Simulation summary

Mg2GaAsN4 [Pmn21] by r²SCAN (remark: doubtful) => hole effective mass (harmonic mean over directions) 1.594 m_0
intermetallic Ti$_2$RhPtGa$_2$ [P$\bar{6}$m2] by r2SCAN+SOC => volume per atom 14.8 A^3/atom
Br$_2$H$_4$MgO$_2$ [C2/m] by DD-r2SCANH => calculated smallest direct gap 7.847 eV
Ag$_2$HfP$_2$ (silver hafnium phosphide) [P$\bar{3}$m1] by HSE (remark: doubtful) => calculated electronic band gap 0.30 eV
Al3As2Sb [P63mc] by LAK (remark: doubtful: it includes the strain energy of another functional's geometry) => formation energy -0.41 eV/atom
intermetallic TaTiZn$_4$ [Pmmm], cell parameters taken from ZrTiZn$_4$ by GGA-PBEsol => density of states N(E) averaged over approximately E$_F$ ± 0.2 eV 0.663 states/eV per atom, free-carrier plasma energy averaged over all directions 3.088 eV, orientation-averaged ρλ product 16.63 10⁻¹⁶ Ω m²
AlGaO$_2$S$_2$Zn [C2], biaxially strained by +1% in the (001) plane by MACE-MPA-0 (machine-learned potential) (remark: without LO-TO splitting) => highest-frequency Γ mode without LO–TO splitting 661 cm⁻¹
MnAl [Pm-3m] by DFT-LDA (remark: without LO-TO splitting) => highest-frequency Γ mode without LO–TO splitting 353 cm⁻¹
Al$_4$As$_4$InP [R3m] by GGA-PBEsol => calculated electronic band gap 0.78 eV
As$_4$Se$_5$ [P2$_1$/m], at a pressure of 1.5 GPa by HSE06+D3(BJ) => calculated electronic band gap 1.44 eV
LaWO$_4$ (lanthanum tungsten oxide) [Cmmm] by TM => density of states N(E) averaged over approximately E$_F$ ± 0.2 eV 0.402 states/eV per atom
SrHgSn [P63mc], +2% uniaxial strain along [0001] by PET-MAD-S 1.6 (machine-learned potential) (remark: without LO-TO splitting) => highest-frequency Γ mode without LO–TO splitting 132 cm⁻¹
AgCuGeS$_4$Zn [I$\bar{4}$] by DD-RSH-CAM => calculated electronic band gap 2.06 eV
intermetallic TiNbVW [F$\bar{4}$3m], at a pressure of 6 GPa by MACE-MPA-0 (machine-learned potential) (remark: without LO-TO splitting) => highest-frequency Γ mode without LO–TO splitting 263 cm⁻¹
Sc$_5$Al$_3$N$_8$ (scandium aluminum nitride) [R$\bar{3}$m] by GGA-PBEsol => bulk modulus 227 GPa
BeZnSi2As4 [I-4] by r²SCAN => formation energy -0.28 eV/atom